DFT results

According to r²SCAN, NbMn$_2$Pt intermetallic (space group P4/mmm) has a wavelength (dip in reflectance) of 400 nm and a reflectance (dip in reflectance) of 53 %.
According to r²SCAN, the barium palladium germanide BaPd$_3$Ge (space group Imma) has a mean Bader basin volume (Ba) of 26.2 Å³, a mean Bader basin volume (Pd) of 21.7 Å³ and a mean Bader basin volume (Ge) of 17.6 Å³.